DFT results

Compound; Symmetry; Theory; Result
I-WCu₂S₄; -; a thermal average over PBEsol's bands (fitted to HSE06's, with spin-orbit coupling); n-type conductivity effective mass from HSE06 bands 1.924 m₀
InAgGeSe₄; I4̄, No. 82; HSE06 with spin-orbit coupling where it matters, at 300 K; m*_DOS,e (HSE06) 0.17 m₀